Simulation summary

| compound | space group | system | theory | remark | result | expt. |
|---|---|---|---|---|---|---|
| MgLa2TiO6 (magnesium lanthanum titanium oxide) | R-3 | (11-20) surface, 5.6 Å film | PBE | doubtful: it includes the strain energy of another functional's geometry | E_surf 0.94 J/m2 | - |
| MoSeTe | Cm | - | HSE06@PBE | - | calculated band gap Eg 0.95 eV | - |
| ScAg2 intermetallic | I4/mmm | (110) surface, 12.6 Å film | PBE | - | nearest-neighbor distance averaged over all atoms 2.901 Å; vertical distance between the film's topmost and bottommost nuclei 10.09 Å; shortest nearest-neighbor distance 2.874 Å | - |
| Si2GeN4 | Imma | V_N (q = 0) (next to 2 Ge and 2 Si), 28-atom cell, from the pure elements | PET-OMAD-S (machine-learned potential) | - | defect formation enthalpy ΔHf 3.33 eV | - |
| Ga3AlAs2Bi2 | Cm | (010) surface, 10.8 Å film | PBE+D3 | doubtful: it includes the strain energy of another functional's geometry | E_surf 0.55 J/m2 | - |
| In3P2As | Cm | - | PBE+D3(BJ) | doubtful: it includes the strain energy of another functional's geometry | ΔHf -0.18 eV/atom | - |
| rhombohedral Sb | R-3m | (0001) surface, 14.7 Å film | PBE | doubtful | density of states within about 0.2 eV of the Fermi energy 0.113 states/eV per atom | - |
| CoNiSi2 | Pmn21 | (100) surface, 7.8 Å film | PBEsol | - | density of states within about 0.2 eV of the Fermi energy 0.486 states/eV per atom | - |
| MgGeP2 | Pna21 | - | HSE06 | - | calculated band gap Eg 2.17 eV | MgGeP2 (sphalerite, F-43m): band gap 2.0 eV |
| MgSnZn6O8 (magnesium tin zinc oxide) | Cm | - | PBEsol | - | ΔHf -1.55 eV/atom | - |
| CdZn4Se5 (cadmium zinc selenide) | R3m | Sb_Se (site 3 of 5), 20% Sb | r2SCAN | - | calculated occupied-unoccupied gap 0.000 eV | - |
| LaPd2Sb2 | P4/nmm | (100) surface, 9.4 Å film | r2SCAN+rVV10 | - | density of states within about 0.2 eV of the Fermi energy 0.514 states/eV per atom | - |